Calculated properties

1. Ba3Ag8 [Immm]: BEEF-vdW (remark: doubtful: it includes the strain energy of another functional's geometry) energy of formation -0.25 eV/atom
2. michenerite (PdBiTe): r²SCAN energy of formation -0.35 eV/atom